Formula & Symmetry & Functional & Remark & Result \\
\hline
La₂SbTe & No. 123 & r2SCAN+rVV10 & - & interband ε2 at 3 eV 7.5; interband ε2 at 5 eV 9.0 \\
Na₆Si₂Se₇ & No. 15 & r2SCAN + spin-orbit coupling & - & spin splitting ΔEVB 0.00 meV; valence-band linear Rashba/Dresselhaus spin-splitting coefficient 0.00 eV Å; conduction-band spin splitting 0.00 meV; conduction-band spin-splitting constant α 0.00 eV Å \\
Hf5Mn4Co & P4/mmm & r2SCAN meta-GGA & - & saturation magnetisation μ_0M_s 0.37 T; spin polarization P at the Fermi energy -52 % \\
BaLaAs2Se6 & P21/c & r2SCAN+rVV10 & - & energy separation between the two highest valence bands 0.00 eV \\
Rb₃BiPa₂O₉ & No. 164 & r2SCAN meta-GGA & - & E_hull 0.0 meV atom⁻¹; cohesive energy 5.53 eV atom⁻¹; density 7.34 g/cm³; energy of formation including the spin-orbit interaction -2.656 eV atom⁻¹ \\
(NH4)2Zn5(HPO3)6·4H2O & P-1 & r2SCAN+rVV10 & - & occupation n_3p per P atom 1.5; centre of gravity of the occupied P 3p states with respect to the top of the valence band -5.10 eV; occupation n_2p per O atom 5.1; centre of gravity of the occupied O 2p states with respect to the top of the valence band -2.80 eV \\
Ca₂Cu₄GeSb₃ & No. 115 & r2SCAN meta-GGA & - & shortest Cu–Sb distance 2.53 Å; shortest Cu–Ge distance 2.60 Å; shortest Ca–Sb distance 3.28 Å \\
Mg₂Rh₂Al & No. 127 & r2SCAN meta-GGA & - & plasma frequency ωp 4.32 eV; root mean square (RMS) electron velocity on the Fermi surface 7.13 ×10⁵ m/s; figure of merit ρ0λ 20.8 ×10⁻¹⁶ Ω m²; lowest plasma frequency ωp 2.76 eV; highest plasma frequency ωp in any direction 6.39 eV; product of bulk resistivity and mean free path (ρ0λ) along the optimal axis 10.2 ×10⁻¹⁶ Ω m² \\
Cs2Er2NpS6 & C2/m & r2SCAN+rVV10 & - & principal component of the electric field gradient at the cesium site -13.7 ×10²¹ V/m²; EFG asymmetry (Cs) 0.04; modulus of the cesium nuclear quadrupole coupling e²Qq/h 1.14 MHz; highest-frequency Cs NQR line 0.244 MHz \\
thortveitite-type calcium pyroarsenate & - & r2SCAN shifted to the HSE06 gap & - & zero-frequency electronic refractive index 1.68; high-frequency dielectric constant ε∞ 2.83; index of refraction n for 589 nm light 1.70; birefringence Δn at long wavelengths 0.017; birefringence value (Δn) at λ = 589 nm 0.016; Abbe number 54 \\
BaRh2BiSb & P21/m & r2SCAN meta-GGA & - & shortest Rh–Sb distance 2.65 Å; shortest Rh–Bi distance 2.77 Å; shortest Ba–Rh distance 3.27 Å \\
Pd2PtB & Pmmn & r2SCAN meta-GGA & - & shortest Pt–B distance 2.11 Å; shortest Pd–B distance 2.17 Å \\
Sc₆VO₁₂ & No. 148 & r2SCAN meta-GGA & - & principal component of the electric field gradient at the scandium site -5.29 ×10²¹ V/m²; EFG asymmetry (Sc) 0.48; modulus of the scandium nuclear quadrupole coupling e²Qq/h 28.1 MHz; highest-frequency Sc NQR line 5.89 MHz; principal component of the electric field gradient at the vanadium site 2.24 ×10²¹ V/m²; EFG asymmetry (V) 0.00 \\
NaNi(CO3)2 & R-3 & r2SCAN+U & - & Ni 3d PDOS at EF (states/eV/Ni atom) 0.20; C 2p PDOS at EF (states/eV/C atom) 0.002; O 2p PDOS at EF (states/eV/O atom) 0.24 \\
C₂₁H₁₄F₂OS & No. 4 & r2SCAN+rVV10 & - & Bader partial charge averaged over C sites 0.07 e; Bader partial charge averaged over H sites 0.07 e; Bader partial charge averaged over O sites -1.15 e; Bader partial charge averaged over S sites 0.11 e; Bader partial charge averaged over F sites -0.70 e \\
Fr₂KAm₂Si₄O₁₄ & No. 65 & r2SCAN meta-GGA & - & occupation n_3p per K atom 6.0; mean energy of the filled potassium 3p states measured from the Fermi level -12.35 eV; occupation n_6d per Am atom 1.4; mean energy of the filled americium 6d states measured from the Fermi level -4.08 eV; occupation n_5f per Am atom 5.8; mean energy of the filled americium 5f states measured from the Fermi level -1.88 eV \\
ScPd7P2 & I4/mmm & r2SCAN meta-GGA & - & color coordinate L* 80; redness (a*) 2; yellowness (b*) 4; C*ab 4 \\
Yb4Mg4Fe3H22 & P-43m & r2SCAN meta-GGA & - & reflectivity at 450 nm 17 %; reflectivity at 550 nm 15 %; reflectivity at 633 nm 17 %; reflectivity at 650 nm 17 % \\
Mn2RuGe & F-43m & r2SCAN meta-GGA & - & Bader partial charge averaged over Mn sites 0.53 e; Bader partial charge averaged over Ru sites -0.81 e; Bader partial charge averaged over Ge sites -0.25 e \\
NdRh₃B₂ & No. 191 & r2SCAN meta-GGA & - & rigidity modulus 98.0 GPa; elastic modulus (E) 255 GPa; ν 0.30; density 9.78 g/cm³; bulk modulus −V(∂P/∂V) 215 GPa; universal anisotropy index A^U 0.91 \\
LiSc3Pa3S8 & R-3m & r2SCAN meta-GGA & - & occupation n_3d per Sc atom 1.8; occupation n_6d per Pa atom 2.7; occupation n_5f per Pa atom 1.8; mean energy of the filled protactinium 5f states measured from the Fermi level -1.33 eV; occupation n_3p per S atom 4.5; mean energy of the filled sulfur 3p states measured from the Fermi level -4.73 eV \\
Ca₂Cu₂Ag & No. 15 & r2SCAN meta-GGA & - & mean atomic volume 21 A^3/atom \\
Ca₈Sb₅Te & No. 82 & r2SCAN+rVV10 & - & elastic stiffness C16 -2.1 GPa \\
Ba2Co(BO3)2 & C2/m & r2SCAN+U & - & K0 91 GPa \\
HfCu2 & P6/mmm & r2SCAN meta-GGA & - & DOS(EF) 0.41 per eV per atom \\
ScAuIn₂ & No. 123 & r2SCAN meta-GGA & - & volume-normalised absorption cross-section of a small spherical particle in water over 400–700 nm 15 μm²/μm³; volume-normalised absorption cross-section of a small spherical particle in water over 700–1350 nm 5.3 μm²/μm³ \\
CsK₄Pu₃O₁₂ & No. 12 & r2SCAN+U & - & occupation n_5p per Cs atom 5.9; centre of gravity of the occupied Cs 5p states with respect to the top of the valence band -6.87 eV; occupation n_3p per K atom 6.0; centre of gravity of the occupied K 3p states with respect to the top of the valence band -12.55 eV; occupation n_6d per Pu atom 1.6; centre of gravity of the occupied Pu 6d states with respect to the top of the valence band -3.66 eV \\
Ba₂GaF₈ & No. 2 & r2SCAN meta-GGA & - & product of resistivity and electron mean free path along the least favourable axis 229 ×10⁻¹⁶ Ω m²; spin polarisation of the current -100 % \\
La4Rh2Ga & Cc & r2SCAN meta-GGA & - & elastic stiffness C46 0.6 GPa \\
rutile chromium dioxide & - & r2SCAN+U & - & occupation n_3d per Cr atom 3.9; mean energy of the filled chromium 3d states measured from the Fermi level -3.40 eV; occupation n_2p per O atom 4.8; mean energy of the filled oxygen 2p states measured from the Fermi level -3.82 eV \\
Sc₄Sb₂O & No. 139 & r2SCAN meta-GGA & metallic, and in good metals electrons carry most of the heat & Pugh's ratio B/G 2.10; longitudinal sound velocity vL 5.33 km/s; transverse elastic wave velocity vt 2.87 km/s; mean sound velocity vm 3.21 km/s; ΘD 352 K; theoretical minimum κL 0.84 W/m-K \\
La₂Ru₂Ge₂C & No. 12 & r2SCAN meta-GGA & - & shortest Ru–C distance 1.88 Å; shortest Ru–Ge distance 2.47 Å; shortest La–C distance 2.80 Å \\